crystal, system, theory, smallest Cu-Cu separation within the cluster [Å], minimum distance to surface Ru atoms [Å], cluster net charge from Bader analysis [e], "μ_spin(cluster), Hirshfeld [Bohr magnetons]", adhesion energy relative to the free cluster frozen in its supported geometry (positive = bound) [eV]
3-atom Cu nucleus on a Ru(0001) substrate, most favorable lying-down configuration, r²SCAN+rVV10, 2.50, 2.51, 0.13, 0.0, 7.94